First-principles data

MgLa2InN (space group P4/mmm); HSE06; density of states within about 0.4 eV of the Fermi level: 0.247 states/eV per atom
WPd5Cu4 (1 1 0) (space group P4/mmm), 7.9 Å film; HISS; work function: 4.80 eV
Ca2PbBr6 (space group P-31m); PET-OMat-S+D3(BJ) (machine-learned potential); elastic constant C44: 12.93 GPa; Poisson's ratio (Hill average): 0.354; longitudinal speed of sound in a polycrystal: 3.023 km/s; transverse speed of sound in a polycrystal: 1.436 km/s; elastic Debye temperature: 149.2 K
InMn2GaO6 (space group R3); PBEsol; largest spin moment on one atom: 3.822 μB
InAl3AsSb3 (space group Amm2), neutral V_Al defect (next to 1 As and 3 Sb), 32-atom cell, from the pure elements; rMS-RPBEl (remark: doubtful: it includes the strain energy of another functional's geometry); formation energy: 2.93 eV
Ti2Ga3 (1 1 0) (space group P4/m), 8.8 Å film; r²SCAN+SOC (remark: doubtful: it includes the strain energy of another functional's geometry); surface energy: 2.13 J/m²
VIrRh4 (space group Cmmm); optPBE-vdW; density of states within about 0.4 eV of the Fermi level: 0.921 states/eV per atom
ScCuIn (space group P63/mmc); r2SCAN; formation energy: -0.40 eV per atom
SrMgInAl2 (space group Imm2), neutral Mg-on-Al antisite (8-fold site), 25-atom cell; r2SCAN; density of states within about 0.4 eV of the Fermi level: 0.281 states/eV per atom
Mn2As2Se5S3 (space group P1); r²SCAN+rVV10; net magnetic moment: 0.39 μB per atom
RbTaSBr4 (space group C2), neutral O_i defect, 28-atom cell; r²SCAN50; calculated widest gap near the Fermi level: 4.859 eV; calculated gap between filled and empty levels: 4.859 eV
Ga2SeTe2 (0 1 0) (space group Cc), 10.5 Å film; LDA; ionization potential: 5.32 eV